Computed values

Si₂O≡Si• centre near the interface of SiO2 on Si0.75Ge0.25(001) pseudomorphically strained to Si, 0.7 Å into the Si0.75Ge0.25 from interface 2, total charge 0, reaction: Si-H → bare Si + H in a nearby bond by r2SCAN + harmonic transition-state theory (remark: one path at one site in one model; only H's modes are counted; no tunnelling; the same calculation in HSE06 missed its lab check) → deuterium kinetic isotope effect (kH/kD) on the forward rate constant at 125 °C 2.0, deuterium kinetic isotope effect (kH/kD) on the forward rate constant at 400 °C 1.7, KIE (kH/kD) of the reverse reaction at 125 °C 1.6, KIE (kH/kD) of the reverse reaction at 400 °C 1.5